Computed values

DFT (PBEsol) run on NbRu (P4/mmm) finished: electronic density of states near the Fermi level (within about 0.4 eV) = 1.101 states/eV per atom
DFT (r2SCAN) run on ZnCo4Fe2Si (P4/mmm), 1/1 SL finished: VRH Poisson's ratio = 0.277, longitudinal sound speed in the polycrystalline material = 6.569 km/s, polycrystalline shear wave velocity = 3.648 km/s, elastic-constant Debye temperature TD = 543.5 K